{"formula": "Mg₃Se₂S", "sg": "No. 9", "xc": "r²SCAN", "a-axis lattice thermal conductivity at room temperature (r2SCAN, phonon BTE) [W/mK]": 13.73, "κph(300 K) parallel to b from the Peierls–Boltzmann equation at the r²SCAN level [W/mK]": 11.59, "κL along c at room temperature (r2SCAN-BTE) [W/mK]": 13.63, "phonon mean free path at 50% cumulative lattice thermal conductivity at room temperature (BTE, r2SCAN) [nm]": 136.6, "isotropic average of the lattice thermal conductivity tensor at room temperature without isotopic disorder (phonon Boltzmann equation, r2SCAN meta-GGA) [W/mK]": 13.46, "4ph scattering rate Γ_4ph normalised by the total rate for heat-carrying modes at room temperature (BTE with r2SCAN force constants) [%]": 9.7}
{"formula": "AlGaSb₂", "sg": "No. 160", "xc": "r²SCAN", "a-axis lattice thermal conductivity at room temperature (r2SCAN, phonon BTE) [W/mK]": 42.00, "κph(300 K) parallel to b from the Peierls–Boltzmann equation at the r²SCAN level [W/mK]": 42.00, "κL along c at room temperature (r2SCAN-BTE) [W/mK]": 38.54, "phonon mean free path at 50% cumulative lattice thermal conductivity at room temperature (BTE, r2SCAN) [nm]": 871.2, "isotropic average of the lattice thermal conductivity tensor at room temperature without isotopic disorder (phonon Boltzmann equation, r2SCAN meta-GGA) [W/mK]": 41.75, "4ph scattering rate Γ_4ph normalised by the total rate for heat-carrying modes at room temperature (BTE with r2SCAN force constants) [%]": 16.9}